First-principles data

Compound  Symmetry  Functional  Mean atomic volume [A^3/atom]
Ca3Ni2Ge2Se3  I4/mmm  r2SCAN+rVV10  21
Mg7CaO8  Fmmm, #69  HSE06  10
CoNi4Sb4Te  P3m1  r2SCAN  18
WZnCaO5  C2/m, #12  r2SCANh  17
Ni4ScAs2  Cmmm, #65  r2SCAN  14
Au7Pd3  C2/m, #12  r2SCAN  17
Ti10O13  C2/m, #12  r2SCAN+U  11
Cd7Mg8AgTe16  P-4, #81  r2SCAN  34
InY2RbSe4  R-3m, #166  r2SCAN+rVV10  29
Hg8Cd7PdO16  P-1  HSE06  16
PaLuO4  C2/m, #12  SCAN  13
Zn(NO3)2  I-42d  r2SCAN+U+rVV10  14
BiLaO4  P2/c, #13  r2SCAN  15
MnLiSe2  P-3m1, #164  r2SCAN  19
V8Sc12C19  R-3m, #166  r2SCAN  11
Ca5Ag2Bi  I4/mcm  r2SCAN  30